First-principles data

According to ωB97M-V/C-PCM//B3LYP-D4, the aqueous cleavage of the Si-O bond of Si(OSiH3)F2-OSiH3 (a cluster model of SiO2) by F⁻ with NH4⁺ (3 further explicit waters, etchant at 1 mol/L, its parts already together, associative path) (remark: this method missed its lab check; in ωB97M-V/SMD it lies below a neighboring minimum, so is no barrier from that side) has a ΔG‡(TS1) vs. separated reactants (Si–F formation, 25 °C) of 21.8 kJ/mol and a ΔG(TS4) vs. separated reactants (Si–O cleavage, 25 °C) of 29.0 kJ/mol.
According to LC-ωPBE-D3(BJ)/SMD//B3LYP-D4, the aqueous cleavage of the Si-O bond of Si(CH2Cl)(OH)2-OSiH3 (a cluster model of a low-k film or a silane's monolayer) by water (neat H₂O, associative path, 3 added explicit H₂O) (remark: this method missed its lab check; in ωB97M-V/SMD it lies below a neighboring minimum, so is no barrier from that side) has a ΔG‡(TS1) relative to separated reactants (Si–O formation + 2 H transfers, 25 °C) of 88.2 kJ/mol, a G_rel of the 2nd TS (H transfer, 25 °C, reference: reactants at infinite separation) of 82.7 kJ/mol and a G(TS3, Si-O breaking) − ΣG(isolated reactants) at 25 °C of 83.4 kJ/mol.
At the LC-ωPBE-D3(BJ)/SMD//B3LYP-D4 level, the Si-N cleavage reaction in the SiN_x wet etch by aqueous NH3 (model cluster SiF3-NHSiH3) (with 3 extra explicit water molecules and 1 M etchant, via an associative route) (remark: this method missed its lab check; no saddle was found, so a constrained structure stands in for it; in ωB97M-V/SMD it lies below a neighboring minimum, so is no barrier from that side) shows a ΔG‡(TS1) vs. separated reactants (Si–O formation + H transfer, 25 °C) of 30.9 kJ/mol.
At the ωB97M-V/SMD//B3LYP-D4 level, the aqueous cleavage of the Si-O bond of SiF2-O in the ring SiF2O(SiH2O) (a cluster model of strained SiO2) by OH⁻ (3 further explicit waters, etchant at 1 mol/L, associative path) (remark: this method missed its lab check; no saddle was found, so a constrained structure stands in for it; in ωB97M-V/SMD it lies below a neighboring minimum, so is no barrier from that side) shows a ΔG‡(TS1) vs. separated reactants (Si–O formation + H transfer, 25 °C) of 35.2 kJ/mol.
At the LC-ωPBE-D3(BJ)/SMD//B3LYP-D4 level, the aqueous cleavage of the Si-O bond of Si(OSiH3)3-OSiH3 (a cluster model of SiO2) by F⁻ (3 further explicit waters, etchant at 1 mol/L, associative path) (remark: this method missed its lab check; in ωB97M-V/SMD it lies below a neighboring minimum, so is no barrier from that side) shows a ΔG‡(TS1) vs. separated reactants (Si–F formation, 25 °C) of 54.9 kJ/mol.
According to ωB97M-V/C-PCM//B3LYP-D4, the aqueous oxidation of the Si-Si bond of SiH(SiH3)(OH)-SiH3 (a cluster model of silicon) by peracetic acid (3 further explicit waters, etchant at 1 mol/L, multistep oxidation) (remark: this method missed its lab check; in ωB97M-V/SMD it lies below a neighboring minimum, so is no barrier from that side) has a ΔG‡(TS1) relative to separated reactants (Si–O formation + 2 H transfers, 25 °C) of 83.2 kJ/mol.
According to r2SCAN-D4/SMD//B3LYP-D4, hydrolysis of SiF3–OSi(OH)3 (a cluster mimicking SiO2) at the Si–O bond promoted by H2SO4(aq) (3 additional explicit water molecules, 1 M preassociated etchant, associative pathway) (remark: this method missed its lab check; no saddle was found, so a constrained structure stands in for it) has a ΔG‡(TS1) vs. separated reactants (Si–O formation, 25 °C) of 22.6 kJ/mol.
At the LC-ωPBE-D3(BJ)/SMD//B3LYP-D4 level, Si-N bond breaking by H2O (aqueous, Si3N4 cluster model Si(OH)3-NHSiF3) (neat H₂O, associative path, 3 added explicit H₂O) (remark: this method missed its lab check; in ωB97M-V/SMD it lies below a neighboring minimum, so is no barrier from that side) shows a ΔG‡(TS1) relative to separated reactants (Si–O formation + 2 H transfers, 25 °C) of 78.7 kJ/mol.
At the LC-ωPBE-D3(BJ)/SMD//B3LYP-D4 level, the cleavage of the Si–O bond by aqueous NH2O⁻ in the SiF3-OSiH3 cluster model of SiO2 (with 3 extra explicit water molecules and 1 M etchant, via an associative route) (remark: this method missed its lab check; no saddle was found, so a constrained structure stands in for it; in ωB97M-V/SMD it lies below a neighboring minimum, so is no barrier from that side) shows a ΔG‡(TS1) vs. separated reactants (Si–N formation + H transfer, 25 °C) of 36.9 kJ/mol.
At the ωB97M-V/SMD//B3LYP-D4 level, the aqueous cleavage of the Si-Si bond of SiF-Si under the dimer of a nine-atom cage cut from Si(100) and capped with H (a cluster model of silicon) by water (neat H₂O, direct path not via an adduct, 3 added explicit H₂O) (remark: this method missed its lab check; a structure keeps a stray imaginary mode; the vibrations don't confirm a saddle) shows a Gibbs energy of the first transition state relative to the separated reactants (Si-O forms, Si-Si breaks and 2 H transfers, 25 °C) of 95.8 kJ/mol.
At the ωB97M-V/C-PCM//B3LYP-D4 level, the aqueous oxidation of the Si-H bond of Si(NH2)3-H (a cluster model of hydrogen-rich nitride or polysilazane) by H2O2 (explicit solvation by 3 extra waters, 1 molar etchant, oxidation in more than one elementary step) (remark: this method missed its lab check; the vibrations don't confirm a saddle) shows a ΔG‡(TS1) vs. separated reactants (Si–O formation, 25 °C) of 61.5 kJ/mol.
According to r2SCAN-D4/SMD//B3LYP-D4, Si–O hydrolysis of Si(OH)3-OPO(OH)2 (PSG cluster model) in pure water (neat H₂O, associative path, 3 added explicit H₂O) (remark: this method missed its lab check; in ωB97M-V/SMD it lies below a neighboring minimum, so is no barrier from that side) has a ΔG‡(TS1) vs. separated reactants (Si–O formation, 25 °C) of 7.8 kJ/mol.